Calculated properties

| Crystal | Case | Theory | Remark | Result |
|---|---|---|---|---|
| reaction TiBr4* + Si* → TiBr3* + SiBr* on Si-terminated C49-TiSi2(021) (axes a < c < b) | - | harmonic transition-state theory on optB88-vdW//rev-vdW-DF2 | the same calculation in rev-vdW-DF2 missed its lab check on barriers; the surface itself rearranges; the path may rise further; only an estimate, as no saddle converged | 300 °C reverse rate constant per site at unit coverages, log10(k/s⁻¹) 1.0 |
| hfac* + NH3* → Hhfac* + NH2* on Ru(0001) | Hhfac: hexafluoroacetylacetone (enol), hfac: hexafluoroacetylacetonate | harmonic transition-state theory on rev-vdW-DF2 | this method missed its lab check on barriers | 300 °C reverse rate constant per site at unit coverages, log10(k/s⁻¹) 8.5 |
| surface reaction CCHCHCCHC_ads → CCHCHC_ads + CHC_ads on Rh(111) with a N precoverage of 4.0 × 10¹⁴ atoms/cm² | lateral cell area: 1.01 nm² | harmonic transition-state theory on r2SCAN+rVV10//rev-vdW-DF2 | the same calculation in rev-vdW-DF2 missed its lab check on clean surfaces' barriers; the slab's lower magnetic state isn't used | 300 °C reverse rate constant per site at unit coverages, log10(k/s⁻¹) 2.1 |
| surface reaction between MoF5* and AlH3F* giving MoHF5* and AlH2F* on molybdenum (110) | - | harmonic transition-state theory on rev-vdW-DF2 | this method missed its lab check on barriers; only an estimate, as no saddle converged; a reactant or product has no intact minimum | 300 °C reverse rate constant per site at unit coverages, log10(k/s⁻¹) 2.3 |
| reaction Al(C2H5)(acac)* → Al(acac)* + C2H5* on Al/Co-terminated CoAl(110) | acac: acetylacetonate | harmonic transition-state theory on r2SCAN+rVV10//rev-vdW-DF2 | the same calculation in rev-vdW-DF2 missed its lab check on barriers; the slab's lower magnetic state isn't used | 300 °C reverse rate constant per site at unit coverages, log10(k/s⁻¹) 7.8 |
| loss of one H atom from adsorbed SiH3I to the surface, forming SiH2I* and H*, on Si-terminated NbSi2(10-12) | - | harmonic transition-state theory on RPBE//rev-vdW-DF2 | a bond is so stretched that an adsorbate may be little more than its pieces; it probably has a faster way to split; the saddle is mainly another motion than the bond's breaking | 300 °C reverse rate constant per site at unit coverages, log10(k/s⁻¹) 2.0 |
| reaction Al(CH3)2(Cp)* → Al(CH3)2* + (Cp)* on Al-terminated Al3Ti(110) | - | harmonic transition-state theory on RPBE//rev-vdW-DF2 | a reactant or product has no intact minimum | 300 °C reverse rate constant per site at unit coverages, log10(k/s⁻¹) 3.5 |
| MoO2Cl2(a) → MoO2Cl(a) + Cl(a) on Si-terminated t-MoSi2(112) predosed to a coverage of 12.1 O atoms/nm² | lateral cell area: 1.24 nm² | harmonic transition-state theory on optB88-vdW//rev-vdW-DF2 | the same calculation in rev-vdW-DF2 missed its lab check on clean surfaces' barriers; the surface itself rearranges; the layer rearranges into a higher form than its reference, and a lower one may exist; the layer has a lower arrangement that the search missed; the saddle has no imaginary mode on a rigid slab; may include a further rebuilding of the surface; DFT didn't follow the whole path | 300 °C reverse rate constant per site at unit coverages, log10(k/s⁻¹) -5.0 |
| SiClF3(ads) → SiF3(ads) + Cl(ads) on Si-terminated IrSi(011) (axes b < a < c) | - | harmonic transition-state theory on RPBE//rev-vdW-DF2 | - | 300 °C reverse rate constant per site at unit coverages, log10(k/s⁻¹) -5.8; log10 of the reactive sticking probability at 300 °C -13.2 |
| reaction Cu(Cp)* → Cu* + (Cp)* on Al-terminated θ-CuAl2(001) | - | harmonic transition-state theory on RPBE//rev-vdW-DF2 | the surface itself rearranges; the saddle has no imaginary mode on a rigid slab | 300 °C reverse rate constant per site at unit coverages, log10(k/s⁻¹) 9.9 |
| C2H4* -> 2 CH2* on Si-terminated tetragonal WSi2(112) | - | harmonic transition-state theory on r2SCAN+rVV10//rev-vdW-DF2 | the same calculation in rev-vdW-DF2 missed its lab check on barriers; the surface itself rearranges | 300 °C reverse rate constant per site at unit coverages, log10(k/s⁻¹) -1.6 |
| the reaction HCl* → Cl* + H* on Ir(111) precovered with 5.8 O per nm² | 1.03 nm² cell | harmonic transition-state theory on rev-vdW-DF2 | this method missed its lab check on clean surfaces' barriers | 300 °C reverse rate constant per site at unit coverages, log10(k/s⁻¹) 6.2 |